Calculated properties

Si3Ge (P-4m2) doped with 3.8×10²⁰ cm⁻³ phosphorus (3.12% of the Ge sites), ordered alloy, periodically repeated neutral dopants, lattice constants fixed at the undoped r2SCAN values, no SOC by HSE06 on r²SCAN geometries (remark: this method missed its lab check) → calculated band gap change of the undoped host at the same electron concentration in a jellium background -0.017 eV
Ir_Ta substitutional defect in amorphous Ni50Ta50, arithmetic mean over sites by r²SCAN (remark: a learned potential made the glass) → net Bader charge of Ir -1.46 e, Bader region volume of the Ir atom 20.0 Å3, on-site magnetic moment of Ir 0.0 μB, nearest-neighbour distance from Ir 2.50 Å